According to rev-vdW-DF2, an adlayer of CHC on W(110) (1.14 nm² cell) has an E_f per adsorbate at 6.1 nm⁻² (average, referenced to CH₄(g) and H₂(g)) of 1.03 eV and an E_f per adsorbate at 7.0 nm⁻² (average, referenced to CH₄(g) and H₂(g)) of 1.12 eV.
According to scalar-relativistic LDA, the hydrogen–helium neutral-atom pair in isolation (lowest electronic state found, relative to the separate atoms) (remark: not checked against measurements) has an interaction energy ΔE_int at 2 Å of 0.036 eV and an interaction energy ΔE_int at 2.2 Å of 0.006 eV.